* silver mercury iodide (Ag2HgI4) (space group P-42m, No. 111), Na dopant on a Hg site, in equilibrium with the competing phases the host would decompose into: r2SCAN+rVV10 with HSE06 band edges (remark: further charges may be stable) formation energy with Fermi level at valence band top (charge 0) 1.62 eV, formation energy with Fermi level at valence band top (charge -1) 1.67 eV